Calculated properties

Task: estimate the PBEsol result for ScAlN2 [P4/nmm] (at 4.5 GPa) (remark: doubtful: the gap is so narrow that the bands may be crossed or inverted).
Answer: calculated direct gap Eg,dir 0.074 eV

Task: estimate the HSE06 result for Pb2MgS2Se [P-3m1].
Answer: average volume per atom 24.4 Å³/atom

Q: What does rVV10 give for orthorhombic Ca3TaN3 [Cmcm, no. 63] (remark: doubtful: it includes the strain energy of another functional's geometry)?
A: The E_f is -1.22 eV atom⁻¹.

Q: What does SevenNet-0 (machine-learned potential) give for monoclinic Sr4CaCdO6 [C2/m, no. 12]?
A: The bulk modulus B0 is 89 GPa.

Q: What does PET-OMat-S (machine-learned potential) give for orthorhombic BaCu3O4 [Cmmm, no. 65] ((010) in-plane biaxial strain of +3%, no out-of-plane cell relaxation)?
A: The ΔE vs. the undeformed cell is 14.51 meV/atom and the average in-plane stress (tensile positive) is 4.697 GPa.

Q: What does PET-OMat-S (machine-learned potential) give for Ga5AlN6 [C222]?
A: The E_f is -0.67 eV atom⁻¹.

Task: estimate the PBEsol+D3(BJ) result for orthorhombic ordered InP0.2Sb0.8 [Imm2, no. 44] (remark: doubtful: it includes the strain energy of another functional's geometry).
Answer: E_f 0.01 eV atom⁻¹

Task: estimate the PBEsol+D3(BJ) result for hexagonal ZnTe (zinc telluride) [P6422, no. 181] (uniaxial [1-100] strain of -1.6%).
Answer: calculated electronic band gap 0.48 eV
Experimentally, unstrained ZnTe (cubic, F-43m) has a band gap of 2.25 eV (300 K).

Task: estimate the SCAN+rVV10 result for monoclinic ordered Hf0.5Ti0.5S2 [C2/c, no. 15].
Answer: average volume per atom 20.7 Å³/atom

Task: estimate the MS0 result for rhombohedral ordered Sn0.25Ge0.75S0.25Se0.75 [R3m, no. 160].
Answer: E_f -0.18 eV atom⁻¹

Task: estimate the vdW-DF-C09 result for tetragonal KSr2SbO [P4/mmm, no. 123].
Answer: lowest q = 0 optical phonon frequency ν_opt (minus sign if imaginary) 62.51 cm⁻¹

Q: What does DD-r2SCANH give for ZnSiN2 [R3m] (+6.75% shear strain between [1-100] and [0001])?
A: The calculated electronic band gap is 2.34 eV.

Q: What does PBEsol give for rhombohedral ordered Mg0.8Hg0.2S0.4Se0.6 [R3m, no. 160]?
A: The lowest q = 0 optical phonon frequency ν_opt (minus sign if imaginary) is 22.12 cm⁻¹.

Task: estimate the HSE06 result for trigonal ZrTiNbN3 [P3m1, no. 156].
Answer: bulk modulus B0 303 GPa

Task: estimate the HSE06 result for K2TlCl3 [Immm].
Answer: E_f -1.75 eV atom⁻¹

Task: estimate the PBEsol result for TiIr7 [Fm-3m] (+2% biaxial strain in the (001) plane) (remark: without LO-TO splitting).
Answer: highest-frequency Γ mode without LO–TO splitting 207 cm⁻¹

Q: What does N12 give for tetragonal AuPd2Sn [P4/mmm, no. 123] (remark: doubtful: it relaxed to a cell whose proportions differ from the given one's by over 8%)?
A: The average volume per atom is 16.7 Å³/atom.

Q: What does PET-OMat-S (machine-learned potential) give for tetragonal ordered Mg0.5Cd0.5Sc [P4/mmm, no. 123] (in the unit cell of MgSc2In)?
A: The lowest q = 0 optical phonon frequency ν_opt (minus sign if imaginary) is 116.8 cm⁻¹.

Q: What does r2SCAN give for Rb5HBr3F [Cm]?
A: The total (electronic + ionic) dielectric constant is 6.4.

Q: What does PBEsol give for tetragonal V4FeCo5Al2 [I4/mmm, no. 139]?
A: The magnetic moment per atom is 0.53 μB/atom.

Task: estimate the PBEsol result for Cr3Ir [Pm-3n].
Answer: average DOS within approximately ±0.2 eV of the Fermi level 1.452 states/eV per atom

Q: What does HSE06 give for orthorhombic ordered Sc0.5Ga0.5N [Pmc21, no. 26] (in the unit cell of ScAlN2)?
A: The calculated direct gap Eg,dir is 2.706 eV.

Q: What does r2SCAN give for tetragonal ordered BeMgSe0.5Te1.5 [P-4m2, no. 115] (remark: doubtful)?
A: The orientationally averaged effective hole mass (harmonic average) is 0.442 m_e.

Q: What does LAK give for rhombohedral RaPdI6 [R-3m, no. 166]?
A: The average volume per atom is 42.2 Å³/atom.